PET-OMat-S (machine-learned potential) run on Pd3Sn (space group Fm-3m) finished: E_f = -0.47 eV/atom
MS-PBEl run on TaNbCN (space group Cm) (remark: doubtful: it includes the strain energy of another functional's geometry) finished: E_f = -0.74 eV/atom
RPA@r²SCAN run on MgGeS2 (space group P4/mmm) finished: E_f = -0.97 eV/atom
HSE06 run on Rb8AgAuBr6 (space group Immm) finished: E_f = -1.45 eV/atom